Computed values

Formula; Case; Method; Remark; Passivation reaction energy (negative if exothermic) exchanging atoms with H2 molecules (Fermi level at mid-gap of amorphous InGaZnO4) [eV]
Mg_Ga + H near the interface of amorphous SiO2 on amorphous InGaZnO4; z = 2.7 Å into amorphous InGaZnO4, with z = 0 at interface 1; HISS; "one site in one model; not checked against measurements"; -2.53